Simulation summary

1. ordered Sc0.75In0.25N [No. 12]: PBE average distance from Sc to its 6 nearest neighbors 2.266 Å